First-principles data

Calculations on the Σ3 (111)[1-10] symmetric tilt grain boundary in bcc Mo (uniaxial strain along the GB normal at 0 K with no lateral strain, 30-site bicrystal supercell, shortest dimension 4.5 Å, 14 Å between GBs, E_cut = 520 eV, zero strain at the clean bicrystal length, positive in tension) with DFT (PBEsol) yield a normal stress (at 18% strain) of 36.3 GPa, a normal stress (at 21% strain) of 38.6 GPa and a normal stress (at 22.5% strain) of 39.6 GPa.

Calculations on Te substituting for Cu at the Σ5 (310)[001] symmetric tilt grain boundary in fcc Cu (one Te atom per 0.20 nm² of boundary, pulled along its normal at 0 K with the lateral lattice held, 40-site bicrystal 3.6 Å across at its narrowest with boundaries 12 Å apart, strain counted from the clean bicrystal's length, tension positive) with RPBE yield a normal stress (at 0% strain) of -5.2 GPa, a normal stress (at 3% strain) of -0.9 GPa, a normal stress (at 6% strain) of 2.8 GPa, a normal stress (at 9% strain) of 5.8 GPa, a normal stress (at 12% strain) of 7.8 GPa and a normal stress (at 15% strain) of 9.1 GPa.

With DFT (r2SCAN), we obtain for interstitial O at the Σ7 (321)[-111] symmetric tilt grain boundary in bcc W (1 O atom per 0.38 nm² of GB, loaded normal to the GB at 0 K, lateral dimensions fixed, 60-site bicrystal, minimum width 5.5 Å, GB spacing 13 Å, strain relative to the clean bicrystal length, tension positive) a normal stress (at 0% strain) of -7.4 GPa, a normal stress (at 3% strain) of 6.4 GPa, a normal stress (at 6% strain) of 17.5 GPa, a normal stress (at 9% strain) of 25.7 GPa and a normal stress (at 10.5% strain) of 28.4 GPa.